Simulation summary

With HSE06, we obtain for an arsenic-for-oxygen substitution in rhombohedral barium bismuthate (1 in 18) (remark: doubtful: the cells may differ in a second way, such as a distortion that only some of them made, so their differences needn't come from the stated change) an energy of substitution of 1.23 eV. With r²SCAN+rVV10, we obtain for a neutral fluorine vacancy defect in Cs2MnF2Cl4 (I4/mmm) (36-atom cell) a calculated largest spacing between adjacent energy levels near the Fermi level of 0.703 eV and a calculated HOMO-LUMO energy gap ΔE_HL of 0.703 eV. With PBEsol, we obtain for a neutral silicon vacancy defect (site 2 of 2) in MoSi3C4 (Pmm2) (32-atom cell, from the pure elements) a formation energy of 5.60 eV. Calculations on TiNb2 (110) (I4/mmm) (11.5 Å film) with HSE06 yield a calculated bandgap energy of 0.00 eV. With EAM (force field), we obtain for Pd4Mg3Al (Im-3m) a mean atomic volume of 17.4 Å³ per atom. Calculations on PdAuAgIn (100) (I-4m2) (8.3 Å film) with HSE06 (remark: doubtful: it includes the strain energy of another functional's geometry) yield a surface formation energy of 0.94 J m⁻². Calculations on Hf2ZrFe9 (R-3m) with vdW-DF-C09 yield a DOS near E_F (about ±0.4 eV) of 1.084 states/eV per atom, a spin polarization near the Fermi level of -10.22 % and a largest single-site spin moment (m_max) of 1.675 μB. With HSE06, we obtain for the (100) surface of Zn3SSeTe (Imm2) (4.0 Å film) a surface formation energy of 0.25 J m⁻². Calculations on a neutral calcium vacancy defect (8-fold site) in Ca3MgAg2 (P4/mmm) (24-atom cell, from the pure elements) with PET-OMAD-S (machine-learned potential) yield a formation energy of 1.51 eV. Calculations on Mg2CoIrSn2 (P-4m2) with MACE-MPA-0 (machine-learned potential) yield a polycrystalline shear modulus in the Voigt-Reuss-Hill approximation of 20.15 GPa, a VRH Young's modulus of 55.46 GPa, a MgCoSn–MgIrSn mixing energy (P4/nmm endmembers as reference) of 2.887 meV per atom and a Poisson's ratio ν_H in the Hill approximation of 0.376. Calculations on a hafnium-for-scandium substitution in Sc2TiB6 (P-31m) (1 in 12) with optB86b-vdW yield a DOS near E_F (about ±0.4 eV) of 0.263 states/eV per atom. Calculations on RuRhZnSn (110) (F-43m) (8.7 Å film) with HSE06 (remark: doubtful) yield a DOS near E_F (about ±0.2 eV) of 0.358 states/eV per atom. Calculations on a neutral N vacancy (site 2 of 4) in CaP2N4 (Cc) (28-atom cell, from the pure elements) with HSE06 (remark: doubtful: it includes the strain energy of another functional's geometry) yield a formation energy of 3.46 eV. Calculations on VAu8 (I4/mmm) with PBEsol+DMFT (remark: not the ground state) yield a maximum long-time d-shell magnetic moment in the paramagnetic phase of 3.215 μB and a maximum equal-time d-shell moment of 3.401 μB. Calculations on Pt5NiGeSi2 (100) (I-4m2) (7.8 Å film) with HISS (remark: doubtful: it includes the strain energy of another functional's geometry) yield a surface formation energy of 1.49 J m⁻². With SOGGA, we obtain for a neutral aluminum vacancy defect in Ti2FeAl3 (P6_3/mmc) (36-atom cell, from the pure elements) (remark: doubtful: it includes the strain energy of another functional's geometry) a formation energy of 2.75 eV. With HSEsol, we obtain for Y2CrMnO6 (P2_1/c) (remark: not the ground state) a magnetic moment per atom of 0.70 μB/atom. Calculations on chromium aluminum carbide (11-20) (R-3m) (5.6 Å film) with HSE06 (remark: doubtful: it includes the strain energy of another functional's geometry) yield a surface formation energy of 1.57 J m⁻². With HSE06, we obtain for a neutral carbon interstitial defect in Ti4Nb3N7 (C2/m) (42-atom cell) a DOS near E_F (about ±0.4 eV) of 0.270 states/eV per atom. With r2SCAN, we obtain for Y2Pt3Cu (P63/mmc) a DOS near E_F (about ±0.4 eV) of 0.398 states/eV per atom. With optB86b-vdW, we obtain for Mg5PdIn (P4/mmm) a DOS near E_F (about ±0.4 eV) of 0.352 states/eV per atom. With r2SCAN, we obtain for Zr6CO2 (10-10) (P-31m) (14.6 Å film) a workfunction of 3.08 eV. Calculations on aluminum antimonide (010) (Cm) (8.0 Å film) with WC (remark: doubtful) yield a DOS near E_F (about ±0.2 eV) of 0.177 states/eV per atom. With MACE-MPA-0 (machine-learned potential), we obtain for AgSO4 (I-4) (remark: doubtful: it relaxed to a cell whose proportions differ from the given one's by over 8%) a mean atomic volume of 15.8 Å³ per atom.